PBE+U gives the (100) surface of HfTiO4 (I-4m2) (3.9 Å film) (remark: doubtful: it includes the strain energy of another functional's geometry) a specific surface energy of 0.8 J m⁻².